Simulation summary

Formula	Symmetry	System	Functional	Result
GaAl(BO₃)₂	R3̄	neutral O monovacancy, O-rich growth conditions	r2SCANh	energy of formation 6.70 eV
Cs₃AgCu₂Te₂S (0 1 0) surface	Cmcm	-	r2SCAN	ionization potential 3.43 eV
ZrVNi₄ (3 3 1) surface	F4̄3m	-	r2SCAN	surface energy σ 2.47 J/m²
LaBe₁₂Si	Fm3̄c	element: Si	r2SCAN	specific surface energy of the easiest face in its most favourable termination 1.28 J/m²; electron work function for the energetically most favorable surface orientation and termination 4.24 eV; top-view Si coverage of the most stable facet 53 %